Simulation summary

B2 CoFe in Pm-3m, (110) surface, 7.9 Å film by PET-OMat-S (machine-learned potential) -> γ_surf 2.32 J m-2
rhombohedral In(101̄1) surface in R3̄m, #166, 11.5 Å thick by PW91 (remark: doubtful: it includes the strain energy of another functional's geometry) -> γ_surf 0.31 J m-2 [observed: In (I4/mmm): mean surface energy 0.63 J/m² (generally measured just below melting point)]
orthorhombic ScPdZn(100) surface in Cmcm, #63, 4.3 Å thick by DFT (PBEsol) -> γ_surf 1.58 J m-2
chalcopyrite CuTlSe₂(110) surface, 6.2 Å thick by MACE-MPA-0 (machine-learned potential) -> γ_surf 0.31 J m-2